Computed values

formula, symmetry, system, functional, remark, result
anatase TiO2, -, "nickel-for-titanium substitution, net spin 2 μB at charge +2 and 1 μB at charge +1", HSE06, the same atoms are lower as another defect; the host itself traps this carrier about as well, double donor level (2+/+) above Ev 0.61 eV; double donor level (2+/+) below Ec 3.07 eV
WO3 (tungsten oxide), P2_1/c, manganese-for-tungsten substitution, HSE06, less sure for a partly filled d or f shell; the carriers may be the host's own; the host's gap is unsure; a less sure level; this method missed its lab check, transition level (2-/4-) above Ev 2.28 eV; transition level (2-/4-) below Ec 0.88 eV
Mg3CdTe4 (magnesium cadmium telluride), P-43m, "iridium-for-magnesium substitution, an ordered alloy", r2SCAN+rVV10 with HSE06 band edges, "spin-orbit coupling matters here, and is left out; less sure for a partly filled d or f shell; the host's gap may be too narrow", double donor level (2+/+) above Ev 0.36 eV; double donor level (2+/+) below Ec 2.39 eV; donor level (+/0) above Ev 0.87 eV; donor level (+/0) below Ec 1.88 eV; acceptor level (0/-) above Ev 2.08 eV; acceptor level (0/-) below Ec 0.67 eV
MgZn7Se8 (magnesium zinc selenide), F-43m, "antimony-for-magnesium substitution, an ordered alloy", DD-RSH-CAM, -, acceptor level (0/-) above Ev 2.94 eV; acceptor level (0/-) below Ec 0.26 eV
corundum (Al2O3), -, "carbon-for-aluminum substitution complexed with an oxygen vacancy defect, net spin 0 μB at charge +3 and 1 μB at charge +2, in a metastable form at charge +3", r²SCAN, one charge is never the lowest (negative U); this method missed its lab check, triple donor level (3+/2+) above Ev 2.35 eV; triple donor level (3+/2+) below Ec 4.80 eV
cubic BAs, F-43m, Er on B's site, HSE06, not converged with the cell's size; a charge may not be stable; 4f levels left out, double donor level (2+/+) above Ev 0.27 eV; double donor level (2+/+) below Ec 1.56 eV
amorphous indium zinc oxide (In:Zn = 5:1 in atomic ratio) with interstitial oxygen, -, "at a site where it rests at charge 0 as a peroxide ion, with O bonded to In at 2.19 Å, In at 2.20 Å, In at 2.64 Å, and O bonded to In at 2.13 Å, In at 2.29 Å", r²SCAN, "a learned potential made the glass; not checked against measurements, and a related check on crystals missed; one site in one model; includes a lasting rearrangement of the glass", transition level (0/2-) above Ev 0.56 eV
BN, F-43m, "Fe on B's site, net spin 5 μB at charge 0 and 4 μB at charge -1", HISS, this method missed its lab check, acceptor level (0/-) above Ev 3.45 eV; acceptor level (0/-) below Ec 3.20 eV
AlN (aluminum nitride), -, "iridium-for-aluminum substitution, net spin 1 μB at charge -3 and 0 μB at charge -4", r²SCAN, an unsure charge correction; one charge would lose its carrier to a band; this method missed its lab check, transition level (3-/4-) above Ev 4.96 eV; transition level (3-/4-) below Ec -0.05 eV
tetragonal SrTiO3, -, "osmium-for-titanium substitution, net spin 1 μB at charge +3 and 2 μB at charge +2", HISS, depends on the cell's size; may include a distortion of the host itself; this method missed its lab check, triple donor level (3+/2+) above Ev 1.16 eV; triple donor level (3+/2+) below Ec 2.89 eV
β-Ga2O3, C2/m, "vanadium-for-gallium substitution, on the Ga site with 6 O neighbours at a mean 2.00 Å, net spin 1 μB at charge +1 and 2 μB at charge 0", DD-r2SCAN, -, donor level (+/0) above Ev 2.69 eV; donor level (+/0) below Ec 2.85 eV
O-site N in amorphous In-Ga mixed oxide ([In]:[Ga] = 1:5), -, mean over sites, HSE06, "a learned potential made the glass; not checked against measurements, and a related check on crystals missed", transition level (+/-) above Ev 1.94 eV
interstitial Ir in amorphous Ta3N5, -, mean over cells' lowest sites, r2SCAN+rVV10 on r2SCAN geometries, not checked against measurements; a learned potential made the glass, transition level (3+/+) above Ev 0.98 eV
HfSiO4, I41/amd, "B on Si's site next to La on Hf's site, in its lowest form at each charge", HSE06, the pair may not be bound; not checked against measurements, double acceptor level (-/2-) above Ev 1.84 eV; pressure coefficient of the (-1/-2) transition level relative to the valence band maximum 6 meV/GPa; linear pressure coefficient of E_CBM − ε(-1/-2) 18 meV/GPa
Al8SbAs7, F-43m, "silver-for-aluminum substitution, an ordered alloy, on the 16e site with 4 As neighbours at a mean 2.48 Å", HSE06, may be too deep; less sure for a partly filled d or f shell, acceptor level (0/-) above Ev 0.37 eV; acceptor level (0/-) below Ec 1.29 eV; double acceptor level (-/2-) above Ev 0.92 eV; double acceptor level (-/2-) below Ec 0.74 eV
2H-MoSe2, -, vanadium-for-molybdenum substitution, r2SCAN+rVV10 with HSE06 band edges, not converged with the cell's size; less sure for a partly filled d or f shell; this method missed its lab check, acceptor level (0/-) above Ev 0.33 eV; acceptor level (0/-) below Ec 1.07 eV